Computed values

Zr at the (20-21)[1-210] symmetric tilt grain boundary in hcp Ru, substituting for Ru 2.2 Å from the boundary plane, one solute atom per 0.72 nm²; r²SCAN (remark: this method missed its lab check); segregation energy from a substitutional site in bulk Ru (negative if bound): -0.09 eV
interfacial S in the Ru(0001)/N-TiN(111) coincidence interface (N-terminated TiN), one solute atom per 1.01 nm², with TiN strained 0.3% and 0.3% to fit a 16:13 surface-cell match at 13.9° rotation; r²SCAN (remark: not checked against measurements; an idealized interface, with no sites tried inside the TiN); segregation energy from a substitutional site in bulk Ru (negative if bound) (most stable site): -1.88 eV
chlorine segregated at the Ru(0001)∥Ta-terminated WC-type TaN(0001) coincidence interface, solute replacing Ru, d = 0.8 Å from the interface plane, solute density 1/1.01 nm⁻², coincidence cell 16:13, twist 13.9°, ε(TaN) = 2.2%, 2.2%; r²SCAN (remark: not checked against measurements; an idealized interface, with no sites tried inside the TaN); segregation energy from a substitutional site in bulk Ru (negative if bound): -1.04 eV
Sn-doped Ru(0001)/bilayer graphene coincidence interface, substituting for Ru 1.2 Å from the interface plane, one solute atom per 0.82 nm², matched at 13:16 surface cells, rotated by 13.9°, graphene strained by -1% and -1%; r²SCAN+rVV10 (remark: not checked against measurements; an idealized interface, with no sites tried inside the graphene); segregation energy from a substitutional site in bulk Ru (negative if bound): -1.40 eV
Mg at the coincidence boundary between Ru (0001) and hexagonal wurtzite AlN (000-1) terminated by N, solute replacing Ru, d = 1.0 Å from the interface plane, solute density 1/0.76 nm⁻², coincidence cell 4:3, twist 30°, ε(AlN) = 0.5%, 0.5%; r²SCAN (remark: not checked against measurements; an idealized interface, with no sites tried inside the AlN); segregation energy from a substitutional site in bulk Ru (negative if bound): -1.09 eV
solute Mn atom at the coincidence boundary between the (0001) faces of Ru and Ti, 1 solute per 1.01 nm², 16:13 surface unit cell match, twist angle 13.9°, Ti strain 2.2% and 2.2%; r²SCAN (remark: not checked against measurements; an idealized interface, with no sites tried inside the Ti); segregation energy from a substitutional site in bulk Ru (negative if bound) (most stable site): -0.19 eV